Computed values

r2SCAN meta-GGA run on AlScY (P6₃/mmc) (remark: the magnetic order is undecided) finished: magnetic moment = 0.2 Bohr magnetons per atom
r²SCAN+rVV10 run on AsTe₄Y₅ (R3̄m) finished: magnetic moment = 0.0 Bohr magnetons per atom
r2SCAN meta-GGA run on β-lead dioxide finished: magnetic moment = 0.0 Bohr magnetons per atom
r²SCAN+rVV10 run on As₃Ba (C2/m) finished: magnetic moment = 0.0 Bohr magnetons per atom
r2SCAN meta-GGA run on TaRhAl (Pnma) finished: magnetic moment = 0.0 Bohr magnetons per atom
r²SCAN+U run on Sr3Ga2O6 (R-3m) finished: magnetic moment = 0.0 Bohr magnetons per atom
DFT (PBEsol) run on Al₄Ba (I4/mmm) finished: magnetic moment = 0.0 Bohr magnetons per atom
r2SCAN meta-GGA run on Ba24Nb15O60(SeO4) (R3m) (remark: the magnetic order is undecided) finished: magnetic moment = 0.0 Bohr magnetons per atom
r2SCAN meta-GGA run on Hf₃Zr (P6̄m2) finished: magnetic moment = 0.0 Bohr magnetons per atom
HSE06 hybrid DFT run on Al₂Mg₃N₄ (C2/c) finished: magnetic moment = 0.0 Bohr magnetons per atom
r²SCAN+rVV10 run on Mg₂P₂Se₆ (R3̄) finished: magnetic moment = 0.0 Bohr magnetons per atom
r2SCAN meta-GGA run on C₂TaTi (P3̄m1) finished: magnetic moment = 0.0 Bohr magnetons per atom